Simulation summary

Q: What does hybrid DFT (HSE06) give for a thin (101)-oriented layer of YAuBi₂ (thickness ≈ 8 Å, indexed as {112} in the underlying tetragonal cell)?
A: The DOS near E_F (about ±0.2 eV) is 0.365 states/eV per atom.

Task: estimate the r2SCAN+SOC result for the (101̄0) face of NbCu₂ (space group No. 194) (4.2-Å-thick slab).
Answer: DOS near E_F (about ±0.2 eV) 0.625 states/eV per atom